Simulation summary

We ran r2SCAN+rVV10 on the reaction Ru(tmm)(CO)3 → C7H5O3Ru* + H* (by C-H scission; Ru(tmm)(CO)3 = tricarbonyl(trimethylenemethane)ruthenium) at a full inhibitor layer of thiophene (bound by thiophene → C4H4S*; 2.5 per nm²) on pristine Ru(0001) (1.57 nm² surface unit cell) and found that its reacting C-H distance at the transition state is 1.64 Å, its reacting H-Ru distance at the transition state is 1.62 Å and its reacting C-Ru distance at the transition state is 2.09 Å.
We ran r2SCAN+rVV10 on the reaction HfCp(NMe2)3 → C11H22HfN3* + H* (by C-H scission; HfCp(NMe2)3 = (cyclopentadienyl)tris(dimethylamido)hafnium) at a full inhibitor layer of N,N-dimethylaniline (bound by PhNMe2 → C8H10N* + ½ H2; 2.0 per nm²) on pristine W(110) (1.48 nm² surface unit cell) and found that its reacting C-H distance at the transition state is 1.90 Å, its reacting H-W distance at the transition state is 2.04 Å and its reacting C-W distance at the transition state is 3.93 Å.